Computed values

## chalcopyrite BeSnP$_2$, temperature: 300
Boltzmann equation in PBEsol results
isotropic average of κ$_{ph}$ at T = 300 K from the Peierls-Boltzmann equation at the PBEsol level: 31.06 W m-1 K-1
smallest principal value of the PBEsol BTE lattice thermal conductivity tensor at 300 K: 29.13 W m-1 K-1
lattice thermal conductivity anisotropy κ$_{max}$/κ$_{min}$ at 300 K (PBEsol, BTE): 1.10
phonon ⟨Γ/ω⟩ at 300 K (PBEsol, BTE): 0.34 %
relative contribution of phonon coherences to the lattice thermal conductivity at 300 K (BTE, PBEsol): 0.42 %